Formula  Symmetry  Theory  Reflectance (λ = 450 nm) [%]  Reflectance (λ = 550 nm) [%]  Reflectance (λ = 633 nm) [%]  Reflectance (λ = 650 nm) [%]
BaCa2Zn2  Cmmm  r²SCAN  56  64  63  63
MgAg3ZnGa  P21/m  r²SCAN  74  76  80  81
BaZn6Ga12  R-3m  r²SCAN  79  82  83  83
La2PdGe3  Imm2  r²SCAN  44  48  46  46
Pt3RhTe8  R-3m  r2SCAN+rVV10  47  50  48  47
EuNi2  Fd-3m  r²SCAN  54  54  57  57
YPd3Al2  P6/mmm  r²SCAN  41  59  62  62
Sr4ScIn5  P4/mmm  r²SCAN  54  58  60  60